Within r²SCAN, CoFe₃Sc₂ (P6₃/mmc) is found to have a calculated energy band gap of 0.00 eV.
Hg2IF (P-421m) was studied in HSE, where its calculated energy band gap equals 2.69 eV.
Gd₄NaH₃Br₈ (Pm) was studied in HSE, where its calculated energy band gap equals 1.03 eV.
Within HSE, MgIn2Te4 (I-4) is found to have a calculated energy band gap of 2.03 eV.
Within r²SCAN, YZrMnB6 (Pbam) is found to have a calculated energy band gap of 0.00 eV.
Hf₂Te₅ (P2₁/m) was studied in r²SCAN+rVV10, where its calculated energy band gap equals 0.00 eV.
Within r²SCAN, MoB5 (Pmma) (no spin) is found to have a calculated energy band gap of 0.00 eV.
OsAc₆O₁₂ (R-3) was studied in HSE, where its calculated energy band gap equals 1.46 eV.
Within r²SCAN, InAg₃GeO₅ (P-1) is found to have a calculated energy band gap of 0.06 eV.
Within r²SCAN, tungsten mononitride (Pnma) is found to have a calculated energy band gap of 0.00 eV.
Mg₂CaP₂ (P-3m1) was studied in HSE, where its calculated energy band gap equals 2.09 eV.
Cd₂SrO₃ (C2/m) was studied in HSE, where its calculated energy band gap equals 2.33 eV.